Calculated properties

With MACE-MPA-0 (machine-learned potential), we obtain for the Ba-Mg-Ag-Ga compound BaMg2AgGa (I4mm, tetragonal) (remark: without LO-TO splitting) a top zone-centre optical mode of 202 cm⁻¹.
With PBEsol, we obtain for the nickel germanide Ni3Ge2 (Pmma, orthorhombic) (remark: without LO-TO splitting) a top zone-centre optical mode of 334 cm⁻¹.
With PBEsol, we obtain for the titanium nickel germanide TiNi6Ge6 (P6/mmm, hexagonal) (remark: without LO-TO splitting) a top zone-centre optical mode of 362 cm⁻¹.
Calculations on Sc8AgGa2 (C2/m) with PBEsol (remark: without LO-TO splitting) yield a top zone-centre optical mode of 250 cm⁻¹.
Calculations on the calcium magnesium nitride Ca6Mg2N (Fm-3m, cubic) with PET-OMat-S (machine-learned potential) (remark: without LO-TO splitting) yield a top zone-centre optical mode of 305 cm⁻¹.
Calculations on the La-Ru-In compound LaRuIn4 (Pmma, orthorhombic) with PBEsol (remark: without LO-TO splitting) yield a top zone-centre optical mode of 253 cm⁻¹.
Calculations on the lanthanum ruthenium telluride La3RuTe (C2/m, monoclinic) with PBEsol (remark: without LO-TO splitting) yield a top zone-centre optical mode of 155 cm⁻¹.
Calculations on the lanthanum cobalt copper oxide La2CoCuO6 (R-3, rhombohedral) with PBEsol (remark: without LO-TO splitting) yield a top zone-centre optical mode of 604 cm⁻¹.